Simulation summary

HSE06 hybrid DFT run on monoclinic Ga₂O₃, pair made of a Li-for-Ga substitution and the O vacancy (Li_{Ga}–V_{O}), charge +2, spin 1, on the Ga site with 4 O at a mean 1.84 Å and the O site with 3 Ga at a mean 1.91 Å, about Cs symmetry, nucleus: Ga with 4 O at 1.82 to 1.86 Å, 3.3 Å from the atom with the most spin (remark: the isotropic part lacks core polarization) finished: isotropic ⁶⁹Ga hyperfine coupling a = -20.4 MHz, axial ⁶⁹Ga hyperfine coupling b (A∥ = a + 2b) = 0.41 MHz
r²SCAN+rVV10 run on a-SiO₂ (4.1 OH/nm²), band of the antisymmetric deformation of CH3 bonded to O (2 modes per cell) at the reacting site after the step O-H* + SiMe3(OMe) → O-SiMe2(OMe)* + CH4, lateral cell size 1.5 nm² (remark: such values missed their lab check in r2SCAN+rVV10; one small patch, and a learned potential made the glass; the product may have lower forms) finished: harmonic wavenumber (intensity-weighted mean) = 1487 cm-1, harmonic wavenumber with D in place of H = 1072 cm-1